DFT results

formula  symmetry  functional  average DOS within approximately ±0.2 eV of the Fermi level [states/eV per atom]
Au2 Ba2 Ge4 Sb1 Sn1  Amm2, No. 38  HSE06  0.261